Simulation summary

the gas-phase ligand exchange Ta(CH3)3Cl2 + AlH3 → TaH(CH3)2Cl2 + AlH2(CH3)
functional: transition-state theory with Eckart tunneling on PBE0-D3(BJ)//ωB97X-D3(BJ)
remark: not checked against measurements; one step's saddle wasn't found in DFT; overstated, as the saddle lies below the reactants
log₁₀[k∞(100 °C)/(cm³ molec⁻¹ s⁻¹)]: -9.4
log₁₀[k∞(200 °C)/(cm³ molec⁻¹ s⁻¹)]: -9.4
log₁₀[k∞(300 °C)/(cm³ molec⁻¹ s⁻¹)]: -9.7
log₁₀[k∞(400 °C)/(cm³ molec⁻¹ s⁻¹)]: -10.1